Calculated properties

1. FeNaK3Cl6 (No. 12): r2SCAN+U+rVV10 net magnetization 0.00 Bohr magnetons per atom
2. Cr2RbF6 (No. 99): r2SCAN+U net magnetization 0.00 Bohr magnetons per atom
3. Ac2RaO4 (No. 122): r2SCAN net magnetization 0.00 Bohr magnetons per atom
4. CsAuUTe3 (Cmcm): PBE net magnetization 0.00 Bohr magnetons per atom